reaction Ru(C6H6)(tmm)(g) + 4 CH3CH(CH3)OH(g) → Ru(s) + 4 CH3C(CH2)OH(g) + 5 C2H4(g), tmm: trimethylenemethane
functional: RPBE//rev-vdW-DF2
remark: this method missed its lab check, putting depositions too far uphill
reaction energy (electronic): 3.25 eV
Gibbs free energy of reaction at 200 °C and 1 bar partial pressure of each gas: -0.54 eV
Gibbs free energy of reaction at 300 °C and 1 bar partial pressure of each gas: -1.24 eV
Gibbs free energy of reaction at 400 °C and 1 bar partial pressure of each gas: -1.93 eV

the reaction Ta(CH3)(NH)Cl* → Ta(NH)Cl* + CH3* on N-terminated ε-TaN(10-11)
functional: harmonic transition-state theory on rev-vdW-DF2
remark: this method missed its lab check on barriers
log10 k_fwd (s⁻¹) at 200 °C: 3.8
log10 k_fwd (s⁻¹) at 300 °C: 5.5
log10 k_fwd (s⁻¹) at 400 °C: 6.7
log10 kb (s⁻¹ per site, unit coverages) at 300 °C: 7.1